Simulation summary

Compound; System; Functional; Remark; Result
bare W(110) slab; "bis(cyclopentadienyl)dimethylhafnium adsorbed on a full inhibitor layer of acetic acid (bound by AcOH → C2H3O2* + ½ H2; 7.4 per nm²), less one molecule per cell,, 1.48 nm² supercell"; r2SCAN+rVV10; -; "closest H···H contact between the adsorbed molecule and the inhibitor layer 2.30 Å; height of the precursor's Hf relative to the undisturbed layer's topmost non-H atom 4.3 Å; adsorbate net charge from Bader analysis 0.00 e"
bare Ru(0001) slab; "(2,4-dimethylpentadienyl)(ethylcyclopentadienyl)ruthenium adsorbed on a full inhibitor layer of trimethoxy(propyl)silane (bound by Si(nPr)(OMe)3 → SiC6H15O3* + ½ H2; 1.9 per nm²), 1.57 nm² supercell"; r2SCAN+rVV10; -; "closest H···H contact between the adsorbed molecule and the inhibitor layer 2.04 Å; height of the precursor's Ru relative to the undisturbed layer's topmost non-H atom 1.8 Å; adsorbate net charge from Bader analysis 0.01 e"
non-crystalline SiO₂ with 4.1 surface OH groups per square nanometer; "bis(tert-butylimido)bis(dimethylamido)molybdenum adsorbed on a full inhibitor layer of (dimethylamino)trimethylsilane (bound by SiMe3(NMe2) + H* → SiC3H9* + C2H7N; 2.8 per nm²), less one molecule per cell,, 1.45 nm² supercell"; r2SCAN+rVV10; "one patch of a glass that a learned potential made; the slab has a lower form"; "closest H···H contact between the adsorbed molecule and the inhibitor layer 1.97 Å; height of the precursor's Mo relative to the undisturbed layer's topmost non-H atom 2.0 Å; adsorbate net charge from Bader analysis 0.01 e"
bare Mo(110) slab; "bis(tert-butylimido)bis(dimethylamido)molybdenum adsorbed on a full inhibitor layer of ethanol (bound by EtOH → C2H5O* + ½ H2; 5.9 per nm²), less one molecule per cell,, 1.54 nm² supercell"; r2SCAN+rVV10; the reference layer relaxed to a lower form; "closest H···H contact between the adsorbed molecule and the inhibitor layer 2.26 Å; height of the precursor's Mo relative to the undisturbed layer's topmost non-H atom 4.3 Å; adsorbate net charge from Bader analysis 0.01 e"